Computed values

## YAlO3 [R-3c]
DFT-r2SCAN results
static permittivity behind the polarons: 42.9
mean energy of the longitudinal polar phonons: 65 meV